Q: What does PBE0+D3(BJ)-ATM give for Sr3Zr2TiO9 (Cmmm)?
A: The calculated smallest direct gap is 5.222 eV.

Task: estimate the SevenNet-l3i5 (machine-learned potential) result for ordered Ba0.5Sr0.5HfS3 (P-6m2, No. 187).
Answer: elastic constant C11 70.46 GPa, elastic constant C12 35.85 GPa, elastic constant C13 18.45 GPa, elastic constant C33 109.6 GPa and elastic constant C44 -17.64 GPa

Task: estimate the r2SCAN meta-GGA result for Mg<sub>4</sub>Hg<sub>3</sub>O<sub>7</sub> (R-3m, no. 166).
Answer: volume 11.4 Å³ per atom

Task: estimate the DFT (PBE) result for Al<sub>6</sub>PAs<sub>3</sub>Sb<sub>2</sub> (Cm, no. 8).
Answer: volume 25.1 Å³ per atom